{"formula": "Au4GeMg5", "sg": "P4/mmm, no. 123", "xc": "MACE-MPA-0 (machine-learned potential)", "remark": "without LO-TO splitting", "top zone-centre optical mode [cm-1]": 249}
{"formula": "AsLu2PPt10", "sg": "I4/mmm, no. 139", "xc": "AM05", "remark": "doubtful: it includes the strain energy of another functional's geometry", "formation energy per atom [eV/atom]": -0.76}